Calculated properties

Pt$_{2}$IrS$_{6}$ (C2/m, #12) by r²SCAN+rVV10 → reflectance (450 nm) 39 %, reflectance (550 nm) 36 %, reflectance (633 nm) 36 %, reflectance (650 nm) 36 %
HfPt$_{2}$Zn$_{3}$ (P6/mmm, #191) by r2SCAN → reflectance (450 nm) 47 %, reflectance (550 nm) 47 %, reflectance (633 nm) 61 %, reflectance (650 nm) 64 %
V7Si (I4/mmm) by r2SCAN → reflectance (450 nm) 51 %, reflectance (550 nm) 49 %, reflectance (633 nm) 49 %, reflectance (650 nm) 49 %
CaGaSi (P$\bar{6}$m2, #187) by r2SCAN → reflectance (450 nm) 51 %, reflectance (550 nm) 36 %, reflectance (633 nm) 27 %, reflectance (650 nm) 27 %